cubic AgMnO3 (Im-3, no. 204); r2SCAN; Curie-Weiss temperature θCW: -61 K
triclinic Mn2FeWO6 (P1, no. 1); r2SCAN; Curie-Weiss temperature θCW: -203 K